{"compound": "B₃Ca₅FO₉", "space_group": "Cm", "system": "wavelength: 589", "method": "HSE06 with independent particles, at 589 nm", "refractive index at 589 nm, if that lies below the direct gap, on HSE06's bands": 1.64, "birefringence at 589 nm, if that lies below the direct gap, on HSE06's bands": 0.041}